Calculations on an In atom (bonded to 5 O; 3.65 Å from the defect) at interstitial H (charge +1; as a hydroxyl; nearest metals In at 2.8 Å, Zn at 2.8 Å, In at 2.9 Å, Ga at 3.4 Å and In at 3.7 Å) in a-InGaZnO (In:Ga:Zn = 10:1:1) with HSE06 on r2SCAN geometries (remark: such values missed their lab check, which had only other elements; a learned potential made the glass; includes a lasting rearrangement of the glass) yield a ¹¹⁵In C_Q of -164 MHz. With r2SCAN on r2SCAN+rVV10 geometries, we obtain for the reaction C=C + NH3 → C(NH2)-CH of one molecule with one C=C bond in a-C:H with 36 at.% H (modeled as C96H54) (reaction at the bond whose TS lies lowest of those examined) (remark: barely checked against measurements; the glass is a bond-switching model; probably about 0.2 eV too low, to judge by coupled cluster on molecules) an activation energy relative to the molecule's lowest-energy state next to the bond of 2.11 eV. Calculations on a Zn atom (bonded to 4 O; to 5 O without the defect; 2.28 Å from the defect) at an O vacancy (charge +2; the missing O was bonded to 1 Ga and 3 Zn; nearest metals Zn at 2.1 Å, Zn at 2.3 Å, Zn at 2.5 Å, Ga at 3.1 Å and Zn at 3.3 Å) in a-GaZnO (Ga:Zn = 1:2) with r2SCAN (remark: such values missed their lab check; a learned potential made the glass; includes a lasting rearrangement of the glass) yield an electric quadrupole interaction constant C_Q(⁶⁷Zn) of 18.2 MHz and an electric field gradient asymmetry parameter of 0.12. With r2SCAN molecular dynamics, we obtain for the recoil ejection of H2O from the surface of amorphous Al2O3 bearing OH, reconstructed and then loaded with 5.4 HF per square nanometre (H2O launched outward along the normal with 1.136 eV, all its atoms at one velocity, no covalent anchoring, O sitting 0.96 Å lower than the highest atom, cell area 1.11 nm², 0 K, one run) (remark: may be off, as the trajectory didn't conserve energy well; a learned potential made the glass) an E_k of H2O normal to the surface (t = 155.8 fs) of 0.24 eV. With PBE0-D3(BJ)/SMD//B3LYP-D4 with no outer waters, we obtain for the aqueous conversion of [Ce(C2H5O7P2)(OH)(H2O)4] (dodecahedral, singlet, ligand bound by 3 phosphoryl O, protonated at alcohol O and phosphoryl O) to [Ce(C2H5O7P2)(OH)(H2O)3] (pentagonal bipyramidal, singlet, ligand bound by 3 phosphoryl O, protonated at alcohol O and phosphoryl O) (balanced by liquid water; ligand, in any protonation state: 1-hydroxyethane-1,1-diphosphonate) (remark: not checked against measurements) a standard Gibbs energy change (ΔG°, 25 °C) of -7.9 kJ/mol. With r2SCAN+rVV10, we obtain for a gain peak (mostly the O-H stretch of weakly hydrogen-bonded OH bonded to three La) in the infrared difference spectrum (after less before, reacting groups only, field normal to the surface, 20 cm-1 line width) of the step O-H* + MoO2Cl2 → O-MoO2Cl* + HCl on hydroxylated h-La2O3(0001) (10.0 OH nm⁻²) (computational cell 1.2 nm² in area) (remark: such values missed their lab check in r2SCAN+rVV10; one of several forms of this termination; the product may have lower forms) a harmonic frequency of 3760 cm⁻¹. Calculations on Ti(CH3)Cl3 adsorbed on Al-terminated γ-TiAl(110) precovered with 17.5 Al per nm² (slab area 1.37 × 10⁻¹⁴ cm² per cell) with r2SCAN+rVV10//rev-vdW-DF2 (remark: the same calculation in rev-vdW-DF2 missed its lab check on clean surfaces; the slab's lower magnetic state isn't used) yield an adsorption energy E_ads (negative = bound) of -0.40 eV. With RPBE//r2SCAN+rVV10, we obtain for the etch step (*O)3Si(OH) + HF(g) + NH3(g) → (*O)3SiF + H2O(g) + NH3(g) (HF replacing OH, with NH3 as the proton's relay) on amorphous SiO2 with 4.1 OH per nm² (at a site where one Si atom starts bonded to O at 1.60, O at 1.63, O at 1.64, O at 1.64 Å, 1.45 nm² cell) (remark: r2SCAN+rVV10 missed its lab check on barriers; a higher saddle may lie on the way; one patch of a glass that a learned potential made; one site of one small amorphous model; the surface is metastable, as it has a lower form) an activation barrier relative to the adsorbed state of 1.23 eV, an apparent activation barrier relative to the separated reactants of 0.04 eV and a reverse activation barrier relative to the adsorbed products of 0.32 eV. Calculations on an isolated 0.2 nm thick (11-20) slab of Ni2Al3 [P-3m1, No. 164] (1 monolayer, 300 K, transport along [1-100]) with PBEsol on rescaled r2SCAN geometries (remark: not checked against measurements) yield a ballistic electrical conductance per unit width with a rigid -0.2 eV shift of the Fermi level of 2.22 G₀/nm, a ballistic electrical conductance per unit width with a rigid -0.1 eV shift of the Fermi level of 2.78 G₀/nm, a ballistic electrical conductance per unit width with a rigid +0.1 eV shift of the Fermi level of 3.08 G₀/nm and a ballistic electrical conductance per unit width with a rigid +0.2 eV shift of the Fermi level of 2.93 G₀/nm. With HISS, we obtain for hydrogen interstitial (H_i) in a-In-Ga-Sn-O with In:Ga:Sn = 1:1:1 (mean value over the sites) (remark: a learned potential made the glass; not checked against measurements; in r2SCAN it would probably ionise first at some sites) an E_a,min of a single metal-to-metal H hop, q = -1 of 0.78 eV. With RPBE, we obtain for an ordered alloy with Al substituting for 1 of 16 Mo atoms in Mo [Im-3m, No. 229] (Mo15Al cell in Pm-3m, no net charge) an average lattice constant a (per host unit cell) of 3.171 Å. Calculations on a 5-layer stack of H-MoTe2 in AbA CaC BcB CaC AbA stacking (sites lettered from the bottom, anions in capitals) with rev-vdW-DF2 (remark: not checked against measurements; sensitive to the choice of valence shells) yield an interlayer E_bind (per interface) of 22.83 meV/Å².